Task: estimate the PBEsol result for AsBe4Li4P3 (space group Imm2, no. 44).
Answer: volume per atom 14 A^3/atom

Q: What does PBEsol give for Cd3HgSe4 (space group R3m, no. 160)?
A: The volume per atom is 28 A^3/atom.

Task: estimate the LDA result for BiIZn (space group Cmcm, no. 63) (under uniaxial strain of +1.6% in the [001] direction).
Answer: volume per atom 34 A^3/atom

Task: estimate the HISS result for BIn4NP4 (space group R3m, no. 160).
Answer: volume per atom 20 A^3/atom

Q: What does BEEF-vdW give for As4NbS4Ta3 (space group Pm, no. 6)?
A: The volume per atom is 18 A^3/atom.

Task: estimate the r²SCAN+D3(BJ) result for Cd3ZnSe4 (space group Cm).
Answer: volume per atom 27 A^3/atom

Task: estimate the HSE06 result for AgCuIn2S4 (space group I-42m).
Answer: volume per atom 23 A^3/atom

Q: What does PBEsol give for Ir6Pb5Ge (space group R32)?
A: The volume per atom is 20 A^3/atom.